Calculated properties

| crystal | symmetry | system | functional | remark | result |
|---|---|---|---|---|---|
| Ag$_2$B$_3$ | P6$_3$/mmc | on the lattice of Ru2B3 | DFT (PBE) | doubtful | density of states within about 0.2 eV of the Fermi level 0.263 states/eV per atom |
| RhO2 | - | sheet, -1% biaxial strain in its plane | DFT (PBE) | - | density of states within about 0.2 eV of the Fermi level 0.992 states/eV per atom; energy relative to the unstrained cell 3.237 meV/atom; mean in-plane stress, positive in tension -1.842 N/m |